Computed values

Compound  System  Theory  Highest occupied MO energy [eV]  E<sub>LUMO</sub> (possibly a diffuse state) [eV]  ΔE<sub>solv</sub> (continuum model) [kJ/mol]  Electric dipole moment (μ) [D]
[Cu(C<sub>9</sub>H<sub>6</sub>NO)(H<sub>2</sub>O)](aq)  distorted T-shaped, singlet, ligand bound by 1 phenolic O and 1 ring N; ligand, in any protonation state: 8-hydroxyquinolinate  ωB97M-V/SMD//B3LYP-D4 with no outer waters  -7.432  0.274  -87.1  9.04